DFT results

According to RPBE, diffusive transport of carbon along the Σ3[1-10](112) symmetric tilt GB in rhodium (fcc) (remark: the same calculation in r2SCAN missed its lab check) has a substitutional carbon energy relative to the most stable carbon state there of 1.07 eV and a relative energy of interstitial C, referenced to the most stable C state there of 0.00 eV.